Crystal  Space group  Case  Method  Ionization potential [eV]
rhombohedral BiKSSe  R3m, no. 160  (11-20) surface plane, 8.3 Å thick film  PBEsol  4.53